Simulation summary

| Compound | Symmetry | Functional | V/N [Å3/atom] |
|---|---|---|---|
| ordered TiGe₀.₂₅Si₁.₇₅ | C2 | PET-OMat-S (machine-learned potential) | 14.4 |